Simulation summary

The (2 1 1) face of A15 trichromium silicide was studied in r2SCAN, where its surface energy equals 2.31 J/m2.
The (0001) surface of BaIr [R-3m] was studied in r2SCAN+rVV10, where its surface energy equals 0.27 J/m2.
The (1 0 2) face of Ni3 P4 Pr2 [P-4m2] (no spin) was studied in r2SCAN, where its surface energy equals 1.22 J/m2.
The (1 0 -1) face of Co1 Fe5 Ge6 [P2/m] was studied in r2SCAN, where its surface energy equals 1.38 J/m2.